r²SCAN on r²SCAN+rVV10 geometries run on adsorbate-free Ru (0001) facet, surface Ru atom (bonded to 9 Ru, and to C of the adsorbate; level with the adsorbate-free surface's top heavy atom) beside the adsorbed product of the step ZnEt2 → ZnEt* + Et*, adsorbate coverage of 0.99 per nm² (remark: the product may have lower forms) finished: Bader charge on Ru in the ground state = 0.10 e, Bader charge on core-ionised Ru, counting the hole's positive charge = -0.20 e